Computed values

Compound & Symmetry & Case & Functional & Remark & Result \\
\hline
SiO$_{2}$(101) (α-cristobalite, 4.9 single SiOH/nm²) & - & RuO4 adsorbed, A = 1.63 nm² per cell & transition-state theory on r²SCAN+rVV10 & not checked against measurements & Arrhenius activation energy of molecular desorption (250 °C) 0.34 eV; log10 of the prefactor of molecular desorption in s⁻¹ (250 °C) 15.1; log10 of the rate constant of molecular desorption in s⁻¹ (150 °C) 11.1; log10 of the rate constant of molecular desorption in s⁻¹ (250 °C) 11.9; log10 of the rate constant of molecular desorption in s⁻¹ (350 °C) 12.4; log10 of the rate constant of molecular desorption in s⁻¹ (450 °C) 12.7 \\
bond cleavage in NH$_{3}$* to yield NH$_{2}$* and H* on Ir(111) with an acetylacetonate adlayer of 3.1 ligands nm⁻² & - & 1.61 nm² cell, acac: acetylacetonate & r²SCAN+rVV10//rev-vdW-DF2 & the same calculation in rev-vdW-DF2 missed its lab check on clean surfaces' barriers; the layer has a lower arrangement that the search missed; the layer rearranges into a lower form than its reference; the search may have missed a lower arrangement of the layer & energy of the transition state relative to the gas-phase reactant 0.30 eV \\
non-polar orthorhombic (Pbcn) HfO2 with N on 6.25% of the anion sites and compensating vacancies on 3.12% of the O sites & - & Hf$_{32}$O$_{58}$N$_{4}$ supercell, cell shape and volume relaxed to zero stress & r²SCAN+rVV10 & - & mean Bader charge of Hf 2.70 e; mean Bader charge of O -1.37 e; mean Bader charge of N -1.71 e \\
InGaZnO$_{4}$ quenched into the amorphous state at 270 K ps⁻¹ & - & In atom (bonded to 6 O; 3.91 Å from the defect) at an O vacancy holding one H (charge -1; as H on metal; the missing O was bonded to 2 In, 1 Ga and 1 Zn; nearest metals Ga at 1.8 Å, Zn at 1.9 Å, In at 2.3 Å, In at 3.5 Å and In at 3.6 Å) & DFT (r2SCAN) & such values missed their lab check, which had only other elements; a learned potential made the glass; metals trap two of the electrons, and in HSE06 such forms are almost never as stable as charge +1; includes a lasting rearrangement of the glass & quadrupole coupling C_Q of ¹¹⁵In -132 MHz; field-gradient asymmetry η 0.77 \\
regular O site near the interface between amorphous InGaZnO$_{4}$ and amorphous HfO$_{2}$ on top of it & - & 0.1 Å into the amorphous InGaZnO4 from interface 2, total charge +1, reaction: O-H → H on another O, sought towards the channel's middle & r²SCAN + transition-state theory with a kT/h prefactor & one path at one site in one model; not checked against measurements & log10 of the zero-point-corrected forward rate per second (at 125 °C) 1.2; log10 of the zero-point-corrected forward rate per second (at 400 °C) 6.2; log10 of the zero-point-corrected reverse rate per second (at 125 °C) 0.7; log10 of the zero-point-corrected reverse rate per second (at 400 °C) 5.9 \\
CCHCHCC surface species on ScSi(010) with Sc and Si in the topmost layer (axis lengths c < a < b) & - & - & RPBE//rev-vdW-DF2 & the same calculation in rev-vdW-DF2 missed its lab check & formation energy (against CH4(g) and H2(g)) 8.26 eV \\
the gas-phase ion-pair formation e⁻ + AlH3(NCMe) → AlH3⁻ + MeCN⁺ + e⁻ & - & NCMe: acetonitrile & CCSD(T)//ωB97X-D3(BJ) & not checked against measurements & thermochemical threshold energy at 0 K 12.63 eV \\
amorphous oxide of In and Zn in the atomic ratio 1:2 & - & In atom (bonded to 6 O; 3.99 Å from the defect) at interstitial H (charge -1; as H on metal; nearest metals In at 1.9 Å, In at 1.9 Å, In at 3.1 Å, Zn at 3.1 Å and Zn at 3.2 Å) & DFT (r2SCAN) & such values missed their lab check, which had only other elements; a learned potential made the glass; usually not the lowest form at this charge & quadrupole coupling C_Q of ¹¹⁵In 327 MHz; field-gradient asymmetry η 0.34 \\
gas-phase dipolar dissociation e⁻ + MnH(CO)$_{2}$ → MnH(CO)⁻ + CO⁺ + e⁻ & - & - & B2GP-PLYP-D3(BJ)//ωB97X-D3(BJ) & not checked against measurements; a ground state's spin is unsure; spin-contaminated & thermochemical threshold energy at 0 K 14.13 eV \\
amorphous In-Ga-Zn oxide (In:Ga:Zn = 2:1:2) & - & O atom (neighbours Ga at 1.94 Å (which has 3 O), In at 2.21 Å (6 O), In at 2.29 Å (6 O), In at 2.30 Å (6 O); 2.97 Å from the defect) at an O vacancy holding one H (charge +1; as H on metal; the missing O was bonded to 1 In and 2 Ga; nearest metals Ga at 2.1 Å, Ga at 2.4 Å, In at 2.7 Å, Zn at 3.2 Å and Zn at 3.2 Å) & r²SCAN ΔSCF & not checked against measurements; a learned potential made the glass; without the cell's charged background, about 0.2 eV higher per unit of positive charge & core-level O 1s binding-energy shift (relative to its element's mean in the defect-free film) 0.30 eV \\
the reaction cyclo[C(CHCH3)CHCHCHCHCH]* → cyclo[C(CHCH2)CHCHCHCHCH]* + H* on Mo(110) & - & - & harmonic transition-state theory on rev-vdW-DF2 & this method missed its lab check on barriers & log10 of the forward rate constant in s⁻¹ (200 °C) 10.6; log10 of the forward rate constant in s⁻¹ (300 °C) 11.0; log10 of the forward rate constant in s⁻¹ (400 °C) 11.3; log10 of the backward rate constant in s⁻¹ (300 °C, per site at unit coverages) 4.3 \\
α-Si$_{3}$N$_{4}$ & P31c, #159 & $\mathrm{Cr_{Si}}$ center, substitutional on Wyckoff letter c (multiplicity 6), nitrogen coordination number 4, mean neighbour distance 1.74 Å & DD-RSH-CAM & a charge may not be stable; a further charge may be stable; the carriers may be the host's own; this method missed its lab check & lowest stable charge -4 e \\